formula; symmetry; case; method; remark; result
NaSrBa2; F-43m, cubic; on the lattice of Ba2SrCa; r²SCAN; -; "average distance from each atom to its closest neighbor 4.179 Å; average of the 8 shortest interatomic distances from the Na site 4.179 Å"
PdSiS3; C2/m, monoclinic; -2.25% uniaxial strain along [010], other dimensions held; r2SCAN+rVV10; -; "average distance from each atom to its closest neighbor 2.174 Å; shortest Si–neighbor distance in the first coordination shell 2.135 Å; maximum distance from Si to its first-shell neighbors 2.140 Å"
HfCaSb2; R3m, rhombohedral; on the lattice of CaTiSb2; r²SCAN; -; "average distance from each atom to its closest neighbor 2.928 Å; average of the 6 shortest interatomic distances from the Hf site 2.881 Å"
K2GeClBr3; Immm, orthorhombic; on the lattice of Rb2GeClBr3; HSE; -; "average distance from each atom to its closest neighbor 2.932 Å; average of the 9 shortest interatomic distances from the K site 3.689 Å"
LaSb2O4Cl; P4/mmm, tetragonal; on the lattice of LuSb2O4Cl; r²SCAN; -; "average distance from each atom to its closest neighbor 2.304 Å; average of the 8 shortest interatomic distances from the La site 2.438 Å"
Rb2Pt3Te4; Fmmm; on the lattice of Cs2Pt3Te4; r²SCAN; -; "average distance from each atom to its closest neighbor 2.909 Å; average of the 15 shortest interatomic distances from the Rb site 4.049 Å"
1T-HfSe2; P-3m1; +2% uniaxial strain along [0001], other dimensions held; r2SCAN+D3(BJ); -; "average distance from each atom to its closest neighbor 2.664 Å; shortest Se–neighbor distance in the first coordination shell 2.664 Å; maximum distance from Se to its first-shell neighbors 2.664 Å"
Sr2CAs2ClBr; Cm; -1.5% uniaxial strain along [010], other dimensions held; HSE; -; "average distance from each atom to its closest neighbor 2.438 Å; shortest C–neighbor distance in the first coordination shell 1.747 Å; maximum distance from C to its first-shell neighbors 1.748 Å"
Rb2Na4Ag2S3O; Pm; -; r²SCAN; doubtful: two programs disagree under PBEsol; "average distance from each atom to its closest neighbor 2.473 Å; a-axis lattice constant 6.548 Å; b 4.649 Å; unit-cell parameter c 10.42 Å; average distance d_avg from O to the 4 nearest atoms 2.260 Å"
Cu3Te2; P-3m1, trigonal; on the lattice of Ag3Te2; r²SCAN; -; "average distance from each atom to its closest neighbor 2.708 Å; mean radius of the first coordination shell around the copper site 2.883 Å"
TaHfN; P3m1, trigonal; on the lattice of HfZrN; r²SCAN; -; "average distance from each atom to its closest neighbor 2.281 Å; average of the 3 shortest interatomic distances from the Ta site 2.272 Å"
8H-ZnS; P63mc, hexagonal; -3.6% biaxial strain in the (10-10) plane, other dimensions held; HSE; -; "average distance from each atom to its closest neighbor 2.290 Å; shortest S–neighbor distance in the first coordination shell 2.288 Å; maximum distance from S to its first-shell neighbors 2.301 Å"
ZrTi2S4Se2; P3m1, trigonal; on the lattice of Hf2ZrS4Se2; r2SCAN+D3(BJ); -; "average distance from each atom to its closest neighbor 2.532 Å; average of the 6 shortest interatomic distances from the Ti site 2.512 Å"
SnInSr; P63mc, hexagonal; on the lattice of SrHgSn; r²SCAN; -; "average distance from each atom to its closest neighbor 3.052 Å; average of the 10 shortest interatomic distances from the In site 3.355 Å"
Au2CdSiS4; Pmn21; on the lattice of Au2ZnSiS4; r²SCAN; -; "average distance from each atom to its closest neighbor 2.233 Å; average of the 4 shortest interatomic distances from the Cd site 2.589 Å"
Hg2CuBS4; I-4, tetragonal; +1.5% uniaxial strain along [100], other dimensions held; r²SCAN; -; "average distance from each atom to its closest neighbor 2.155 Å; shortest S–neighbor distance in the first coordination shell 1.949 Å; maximum distance from S to its first-shell neighbors 1.951 Å"